Calculated properties

HSE06 ΔSCF on r2SCAN geometries run on HfZrO4 (Pc), N on O's site next to Ta on Hf's site, polar orthorhombic phase, Hf and Zr in alternate (001) planes, charge -2, on the O site with 2 Hf at 2.13 to 2.25 Å and 2 Zr at 2.13 to 2.26 Å, atom: Ta with 1 N at 1.98 Å and 5 O at 2.06 to 2.23 Å, part of the defect (remark: such values missed their lab check, which had only other elements; the frozen core may make Ta's shifts 10 to 20% too large) finished: core-level Ta 4f binding-energy shift (relative to Ta on Hf's site at charge +1) = -3.37 eV